Simulation summary

## Mo3Fe3Al2 [R-3m], on the lattice of Mo3Fe3Ga2
PW91 results
net moment: 0.22 μB/atom

## Mg2Mn3AlTe8 [R-3m]
r²SCAN results
net moment: 0.86 μB/atom